{"compound": "monoclinic ordered AuGaSe0.5S1.5", "space_group": "Cm", "method": "PBEsol", "⟨ε_∞⟩": 7.328, "isotropically averaged refractive index n(λ → ∞)": 2.707}
{"compound": "rhombohedral Sn2O3", "space_group": "R-3", "method": "r2SCAN", "⟨ε_∞⟩": 4.097, "isotropically averaged refractive index n(λ → ∞)": 2.024, "extraordinary minus ordinary refractive index": -0.094}
{"compound": "triclinic OsSi4Sb4", "space_group": "P1", "method": "r2SCAN", "remark": "doubtful", "⟨ε_∞⟩": 17.70, "isotropically averaged refractive index n(λ → ∞)": 4.208}
{"compound": "tetragonal Rb2SeCl4IBr", "space_group": "I4mm", "method": "r2SCAN", "⟨ε_∞⟩": 3.837, "isotropically averaged refractive index n(λ → ∞)": 1.959, "extraordinary minus ordinary refractive index": 0.226}
{"compound": "tetragonal Cu2Bi2O2SSe", "space_group": "P4mm", "method": "PBEsol+D3(BJ)", "remark": "doubtful", "⟨ε_∞⟩": 13.59, "isotropically averaged refractive index n(λ → ∞)": 3.686}
{"compound": "monoclinic LaInF4", "space_group": "C2/c", "method": "PBEsol", "⟨ε_∞⟩": 2.865, "isotropically averaged refractive index n(λ → ∞)": 1.692}
{"compound": "orthorhombic Y2S3", "space_group": "Fddd", "system": "on the lattice of Sc2S3", "method": "PBEsol", "remark": "doubtful", "⟨ε_∞⟩": 8.558, "isotropically averaged refractive index n(λ → ∞)": 2.925, "experiment": "unstrained Y2S3 (P21/m): refractive index = 2.61 (at 589 nm)"}
{"compound": "monoclinic ordered Ba0.5Sr0.5BiBS4", "space_group": "Cm", "method": "r2SCAN+D3(BJ)", "⟨ε_∞⟩": 5.968, "isotropically averaged refractive index n(λ → ∞)": 2.443}
{"compound": "Rb2SCl4I2", "space_group": "I4/mmm", "method": "r2SCAN+D4", "remark": "doubtful", "⟨ε_∞⟩": 7.250, "isotropically averaged refractive index n(λ → ∞)": 2.693}
{"compound": "rhombohedral ordered Zn0.25Cd0.75Te", "space_group": "R3m", "method": "PBEsol", "remark": "doubtful", "⟨ε_∞⟩": 9.156, "isotropically averaged refractive index n(λ → ∞)": 3.026}
{"compound": "cubic Fr2AgBiBr6", "space_group": "Fm-3m", "method": "r2SCAN+D3(BJ)-ATM", "⟨ε_∞⟩": 4.607, "isotropically averaged refractive index n(λ → ∞)": 2.147, "extraordinary minus ordinary refractive index": 0.000}
{"compound": "orthorhombic ZnHOF", "space_group": "Pmn21", "method": "LDA", "⟨ε_∞⟩": 3.042, "isotropically averaged refractive index n(λ → ∞)": 1.744}
{"compound": "trigonal KLiCdO2", "space_group": "P3m1", "method": "PBEsol", "remark": "doubtful", "⟨ε_∞⟩": 4.110, "isotropically averaged refractive index n(λ → ∞)": 2.027}
{"compound": "tetragonal CaGa2SiN4", "space_group": "I-42m", "system": "at 3 GPa", "method": "AM05", "⟨ε_∞⟩": 5.747, "isotropically averaged refractive index n(λ → ∞)": 2.397, "extraordinary minus ordinary refractive index": -0.047}
{"compound": "delafossite LaCuO2", "method": "r2SCAN+D3(BJ)-ATM", "⟨ε_∞⟩": 4.571, "isotropically averaged refractive index n(λ → ∞)": 2.138, "extraordinary minus ordinary refractive index": -0.138}
{"compound": "monoclinic ordered Ga0.5Al0.25In0.25P", "space_group": "Cm", "method": "r2SCAN", "remark": "doubtful", "⟨ε_∞⟩": 10.74, "isotropically averaged refractive index n(λ → ∞)": 3.277}
{"compound": "tetragonal Ca3PbS4", "space_group": "P4/mmm", "system": "at 4 GPa", "method": "PBEsol", "remark": "doubtful", "⟨ε_∞⟩": 8.524, "isotropically averaged refractive index n(λ → ∞)": 2.920}
{"compound": "monoclinic ordered Zn0.5Hg0.5O", "space_group": "C2/c", "system": "-4.5% biaxial strain in the (001) plane", "method": "PBEsol", "remark": "doubtful", "⟨ε_∞⟩": 7.218, "isotropically averaged refractive index n(λ → ∞)": 2.687}
{"compound": "tetragonal Ti2Pt2InBi", "space_group": "I-42d", "method": "PBEsol", "remark": "doubtful", "⟨ε_∞⟩": 23.20, "isotropically averaged refractive index n(λ → ∞)": 4.817}
{"compound": "rhombohedral ordered In0.4Ga0.2Al0.4N", "space_group": "R3m", "system": "+2% uniaxial strain along [1-100]", "method": "PBEsol", "remark": "doubtful", "⟨ε_∞⟩": 6.523, "isotropically averaged refractive index n(λ → ∞)": 2.554}
{"compound": "Ag2ZnSiS4", "space_group": "I-42m", "method": "PBEsol", "remark": "doubtful", "⟨ε_∞⟩": 6.940, "direction-averaged lattice contribution to the thermal conductivity at 300 K [W m-1 K-1]": 1.249, "in-plane (⊥ c) lattice thermal conductivity at 300 K [W m-1 K-1]": 1.403, "κ_L,c(300 K) [W m-1 K-1]": 0.940, "mean phonon thermal conductivity κ_ph at 300 K, excluding phonon-isotope scattering [W m-1 K-1]": 1.257, "isotropically averaged refractive index n(λ → ∞)": 2.635}
{"compound": "CsKC8N6", "space_group": "Cm", "method": "PBEsol", "⟨ε_∞⟩": 2.303, "isotropically averaged refractive index n(λ → ∞)": 1.518}
{"compound": "monoclinic BaPbO3", "space_group": "C2/m", "method": "PBEsol", "remark": "doubtful", "⟨ε_∞⟩": 5.320, "isotropically averaged refractive index n(λ → ∞)": 2.307}
{"compound": "monoclinic Ba2Ag5LaSe5S", "space_group": "Cm", "method": "PBEsol", "remark": "doubtful", "⟨ε_∞⟩": 8.521, "isotropically averaged refractive index n(λ → ∞)": 2.919}